{"formula": "O-site N in amorphous In-Zn mixed oxide ([In]:[Zn] = 5:1)", "case": "in place of an O atom that had three In neighbors at 2.06, 2.13 and 2.24 Å, Fermi level at the bottom of the conduction band, with 1/2 N2 and 1/2 O2 as references", "xc": "HSE06 (relaxed in HSE06)", "remark": "a learned potential made the glass; not checked against measurements, and a related check on crystals missed; one site in one model; includes a lasting rearrangement of the glass", "E_f (q = +1) [eV]": 4.21}
{"formula": "NBN adsorbate on Ru(0001)", "xc": "rev-vdW-DF2", "remark": "this method missed its lab check", "formation energy w.r.t. NH3(g) + BH3(g) + H2(g) [eV]": -1.18}